compound, space group, functional, average DOS within approximately ±0.4 eV of the Fermi level [states/eV per atom]
hafnium gold nitride Hf3AuN, R-3m, DFT-LDA, 0.555